First-principles data

TASK gives Hf on Si's site near the interface of monoclinic HfO2(001) on amorphous SiO2 (at a depth of 1.6 Å in amorphous SiO2 from interface 2, 4-fold coordinated by O) (remark: one site in one model; one charge is only metastable; includes a wider rearrangement of the stack; its depth differs with its charge; the same calculation in HSE06 missed its lab check) an ε(+1/0) − E_VBM (monoclinic HfO2) of -0.15 eV.